Computed values

PET-MAD-S 1.6 (machine-learned potential) predicts that ordered In0.8Al0.2As (R3m) has a Hill-averaged shear modulus GH of 26.93 GPa, a polycrystalline Young's modulus (Hill) of 70.02 GPa, a stiffness matrix element C11 of 99.44 GPa, a stiffness matrix element C12 of 40.76 GPa, a stiffness matrix element C13 of 33.27 GPa and a stiffness matrix element C33 of 111.5 GPa. PET-MAD-S 1.6 (machine-learned potential) predicts that MoGeSi (Fdd2) has a Hill-averaged shear modulus GH of 126.5 GPa, a polycrystalline Young's modulus (Hill) of 304.3 GPa, a VRH Poisson's ratio of 0.203, a speed of sound (longitudinal, polycrystalline) of 6.632 km/s, a vt (polycrystal) of 4.049 km/s and a θD from elastic constants of 550.9 K. PET-MAD-S 1.6 (machine-learned potential) predicts that ZnCdHg2S3Se (Pmm2) has a Hill-averaged shear modulus GH of 17.44 GPa, a polycrystalline Young's modulus (Hill) of 47.49 GPa, a frequency of the highest optical mode at Γ in the computed cell of 298.2 1/cm, an E_mix (ref. Cd2Hg2S3Se and Zn2Hg2S3Se, both Pmm2) of 2.530 meV per atom, a VRH Poisson's ratio of 0.361 and a speed of sound (longitudinal, polycrystalline) of 3.576 km/s. SevenNet-0 (machine-learned potential) predicts that ordered Sn0.5Si0.5O2 (P21) has a Hill-averaged shear modulus GH of 25.59 GPa, a polycrystalline Young's modulus (Hill) of 59.44 GPa, a frequency of the highest optical mode at Γ in the computed cell of 1057 1/cm, a VRH Poisson's ratio of 0.161, a speed of sound (longitudinal, polycrystalline) of 4.125 km/s and a vt (polycrystal) of 2.622 km/s. SevenNet-0 (machine-learned potential) predicts that CdZn3Se3Te (Cm) has a Hill-averaged shear modulus GH of 15.22 GPa, a polycrystalline Young's modulus (Hill) of 41.24 GPa and a VRH Poisson's ratio of 0.355. PET-OMat-S (machine-learned potential) predicts that YSc5N6 (C2/m) has a Hill-averaged shear modulus GH of 141.2 GPa, a polycrystalline Young's modulus (Hill) of 337.1 GPa, a VRH Poisson's ratio of 0.194, a speed of sound (longitudinal, polycrystalline) of 9.033 km/s, a vt (polycrystal) of 5.566 km/s and a θD from elastic constants of 796.9 K. PET-OMat-S (machine-learned potential) gives ordered LaNi4Al0.5Ga0.5 (P-6m2) a Hill-averaged shear modulus GH of 53.09 GPa, a polycrystalline Young's modulus (Hill) of 139.5 GPa, a stiffness matrix element C11 of 182.8 GPa, a stiffness matrix element C12 of 94.86 GPa, a stiffness matrix element C13 of 81.63 GPa and a stiffness matrix element C33 of 248.5 GPa. DFT (PBE) predicts that Sc3In2AlN6 (C2/m) has a Hill-averaged shear modulus GH of 110.0 GPa, a polycrystalline Young's modulus (Hill) of 275.5 GPa, a VRH Poisson's ratio of 0.253, a speed of sound (longitudinal, polycrystalline) of 7.650 km/s and a vt (polycrystal) of 4.400 km/s.